Simulation summary

Task: estimate the HSE06 hybrid DFT result for a Fe interstitial in GaN (charge +2, spin 2, about Cs symmetry, nucleus: Ga with 4 N at 1.93 to 1.98 Å, 4.06 Å from the atom with the most spin, mean of 2 alike) (remark: the isotropic part lacks core polarization).
Answer: isotropic ⁶⁹Ga hyperfine coupling a 20.7 MHz and axial ⁶⁹Ga hyperfine coupling b (A∥ = a + 2b) 1.61 MHz